tetragonal TlPbI2Br (P4/mmm), at 3 GPa by PBEsol -> lattice constant a 5.969 Å, c-axis length 5.557 Å, density ρ 6.250 g/cm^3, mean nearest-neighbour (NN) spacing 3.121 Å, shortest I–X distance (X in the first shell) 2.985 Å, longest I bond length in the first coordination shell 2.985 Å
cubic K2CuLaCl6 (Fm-3m), at 8 GPa by PBEsol -> lattice constant a 9.832 Å, density ρ 3.448 g/cm^3, mean nearest-neighbour (NN) spacing 2.570 Å, shortest Cu–X distance (X in the first shell) 2.305 Å, longest Cu bond length in the first coordination shell 2.305 Å, relative volume variation -14.99 %
monoclinic MgCrF5 (C2/c) by PBE+U -> lattice constant a 8.511 Å, unit-cell parameter b 6.219 Å, c-axis length 7.419 Å, lattice parameter β (conventional cell) 116.0 degrees
orthorhombic ZrTiGe2S8 (Immm) by PBE -> lattice constant a 7.114 Å, unit-cell parameter b 8.300 Å, c-axis length 8.477 Å, density ρ 3.588 g/cm^3, mean nearest-neighbour (NN) spacing 2.392 Å
trigonal GaAlBN3 (P3m1), at 2.5 GPa by PBEsol -> lattice constant a 2.952 Å, c-axis length 7.283 Å, density ρ 4.519 g/cm^3, mean nearest-neighbour (NN) spacing 1.728 Å, shortest N–X distance (X in the first shell) 1.510 Å, longest N bond length in the first coordination shell 1.926 Å
hexagonal SrFe2Sn9 (P6/mmm) by PBE -> lattice constant a 9.119 Å, c-axis length 4.369 Å
hexagonal Dy3Fe6Co5B4 (P6/mmm) by PBE -> lattice constant a 5.041 Å, c-axis length 9.939 Å
trigonal TiSnS4 (P-3m1), +0.8% biaxial strain in the (0001) plane by PBE+D3(BJ) -> lattice constant a 3.559 Å, c-axis length 11.29 Å, density ρ 3.952 g/cm^3, mean nearest-neighbour (NN) spacing 2.505 Å, shortest Ti–X distance (X in the first shell) 2.456 Å, longest Ti bond length in the first coordination shell 2.456 Å